Computed values

AgBiCl₄ (space group C2/c), neutral bismuth vacancy (V_{Bi}) / DFT (r2SCAN) / change of the net moment by a vacancy: 1 μB
BaCoO₂ (space group P3₁21), neutral oxygen vacancy (V_{O}) / r2SCAN+U / change of the net moment by a vacancy: 0.00 μB
CsLu₃Cu₂Te₆ (space group C2/m), neutral copper vacancy (V_{Cu}) / r2SCAN+rVV10 / change of the net moment by a vacancy: 0.00 μB
brown phase BaNd₂CuO₅, neutral oxygen vacancy (V_{O}) / DFT (r2SCAN) (remark: 4f moments left out) / change of the net moment by a vacancy: -3.15 μB
AgIn2AsS2 (space group I-4m2), neutral Ag vacancy / r2SCAN+rVV10 / change of the net moment by a vacancy: 0.00 μB
PtZnGa (space group P4₂/mmc), neutral zinc vacancy (V_{Zn}) / DFT (r2SCAN) / change of the net moment by a vacancy: 0.00 μB
AcN₂ (space group C2/c), neutral nitrogen vacancy (V_{N}) / DFT (r2SCAN) / change of the net moment by a vacancy: 0.00 μB
Heusler ScPd₂Al (space group Fm3̄m), neutral palladium vacancy (V_{Pd}) / DFT (r2SCAN) / change of the net moment by a vacancy: 0.00 μB
Ag₂CdSiTe₄ (space group I4̄), neutral silicon vacancy (V_{Si}) / r2SCAN+rVV10 / change of the net moment by a vacancy: 0.00 μB
MgAl₂GeN₄ (space group I4̄2m), neutral nitrogen vacancy (V_{N}) / DFT (r2SCAN) / change of the net moment by a vacancy: 1 μB
Cu2As2O7 (space group C2/c), neutral O vacancy / DFT (r2SCAN) / change of the net moment by a vacancy: 0.00 μB
HfNb₃C₄ (space group Pm3̄m), neutral carbon vacancy (V_{C}) / DFT (r2SCAN) / change of the net moment by a vacancy: 0.00 μB